compound; theory; remark; energy of the substitutional N above the most stable state of N there [eV]; energy of the interstitial N above the most stable state of N there [eV]
N diffusion along the (21-31) twin boundary in hcp Ru; PBEsol; the same calculation in r2SCAN missed its lab check; 1.43; 0.00
N diffusion along the Σ11 (332)[1-10] symmetric tilt grain boundary in bcc Mo; RPBE; the same calculation in r2SCAN missed its lab check; 2.11; 0.00